Calculations on interstitial O diffusion in cubic CoSi<sub>2</sub> [Fm-3m, no. 225] (at the highest saddle for diffusion in three dimensions, O next to 2 Si and 1 Co, host Co displaced off the lattice sites) with DFT (r2SCAN) yield a minimum O-Si distance of 1.72 angstrom, a minimum O-Co distance of 1.91 angstrom and an O–vacancy distance (vacancy on the nearest ideal Co site) of 1.12 angstrom.